With PET-OMat-S (machine-learned potential), we obtain for paraelectric LiNbO3 (-3% isotropic strain within the (0001) plane) an energy difference ΔE with respect to the unstrained lattice of 17.18 meV/atom and an average in-plane stress (tensile positive) of -8.794 GPa.
Calculations on cubic BrN4SiY3 in P-43m (sheared by +1.5% between the [110] and [001] axes) with DFT (PBE) yield an energy difference ΔE with respect to the unstrained lattice of 0.581 meV/atom and a shear stress of 0.769 GPa.
Calculations on trigonal ordered Hf0.5Zr0.5S1.5Se0.5 in P3m1 (+3.6% isotropic strain within the (0001) plane) with PBE+D3(BJ) yield an energy difference ΔE with respect to the unstrained lattice of 26.11 meV/atom and an average in-plane stress (tensile positive) of 4.986 GPa.
With DFT (PBEsol), we obtain for a 2D sheet of PdPtS2Se2 (+2.25% uniaxial strain along the shortest lattice vector, other dimensions fixed) an energy difference ΔE with respect to the unstrained lattice of 4.148 meV/atom and a uniaxial stress as force per unit width (positive for tension) of 1.195 N/m.
With DFT (PBE), we obtain for a 2D sheet of S2W (under an in-plane biaxial strain of +4.8%) an energy difference ΔE with respect to the unstrained lattice of 67.47 meV/atom and an average in-plane stress (tensile positive) of 7.013 N/m.
With DFT (PBE), we obtain for tetragonal CNa in I4_1/acd (+2.25% isotropic strain within the (001) plane) an energy difference ΔE with respect to the unstrained lattice of 3.473 meV/atom and an average in-plane stress (tensile positive) of 1.378 GPa.
With MACE-MPA-0+D3(BJ) (machine-learned potential), we obtain for Cu2ZnSnS4 in I-42m (-0.8% uniaxial strain along [001]) an energy difference ΔE with respect to the unstrained lattice of 0.149 meV/atom and an applied uniaxial stress (σ > 0 for tension) of -0.307 GPa.
With MACE-MPA-0 (machine-learned potential), we obtain for rhombohedral AgGdS2 in R3m (ε_biax = -3.6% in the (0001) plane, all other strains zero) an energy difference ΔE with respect to the unstrained lattice of 27.71 meV/atom and an average in-plane stress (tensile positive) of -5.008 GPa.
Calculations on rhombohedral HgMgPb3Te5 in R3m (+0.8% axial strain in the [0001] direction) with PET-OMat-S (machine-learned potential) yield an energy difference ΔE with respect to the unstrained lattice of 0.210 meV/atom and an applied uniaxial stress (σ > 0 for tension) of 0.268 GPa.
Calculations on orthorhombic ordered HfSn0.5Ge0.5O4 in Immm (-0.5% isotropic strain within the (100) plane) with DFT (r2SCAN) yield an energy difference ΔE with respect to the unstrained lattice of 0.704 meV/atom and an average in-plane stress (tensile positive) of -1.954 GPa.
Calculations on cubic Hf3N4 in I-43d (ε_biax = +2.4% in the (001) plane, all other strains zero) with SevenNet-l3i5 (machine-learned potential) yield an energy difference ΔE with respect to the unstrained lattice of 15.96 meV/atom and an average in-plane stress (tensile positive) of 6.768 GPa.
Calculations on rhombohedral BiK2O6Sb in R3 (-3% isotropic strain within the (10-10) plane) with MACE-MPA-0 (machine-learned potential) yield an energy difference ΔE with respect to the unstrained lattice of 10.13 meV/atom and an average in-plane stress (tensile positive) of -3.294 GPa.